tetragonal Ca$_{2}$AgZn (P4/mmm) by HSE06 (remark: doubtful) -> mean Fermi velocity 6.370 10⁵ m/s
L12 MgAl$_{3}$ by PBEsol+SOC (remark: doubtful) -> mean Fermi velocity 12.78 10⁵ m/s
orthorhombic CuSe (Pmmn) by rVV10 (remark: doubtful) -> mean Fermi velocity 4.834 10⁵ m/s
HfTiRu2 (Fm-3m) by r2SCAN (remark: doubtful) -> mean Fermi velocity 5.232 10⁵ m/s
orthorhombic Pd$_{3}$Zn (Pmmm), at the lattice parameters of Rh$_{3}$Zn by rev-vdW-DF2 -> mean Fermi velocity 3.414 10⁵ m/s
rhombohedral BaCuGe$_{2}$ (R$\bar{3}$m) by WC -> mean Fermi velocity 6.460 10⁵ m/s
B2 FeSi, (111) biaxial strain, ε = -1% by r2SCAN (remark: doubtful) -> mean Fermi velocity 1.437 10⁵ m/s
tetragonal CaZrIr$_{2}$ (P4/mmm), (001) biaxial strain, ε = -3% by r2SCAN (remark: doubtful) -> mean Fermi velocity 7.462 10⁵ m/s